TiAgS₂ (R3̄m) by r²SCAN -> ε2^inter(0.5 eV) 4.8, ε2^inter(0.75 eV) 6.4, ε2^inter(1 eV) 7.0, ε2^inter(1.25 eV) 10, ε2^inter(1.5 eV) 8.9, ε2^inter(2 eV) 6.8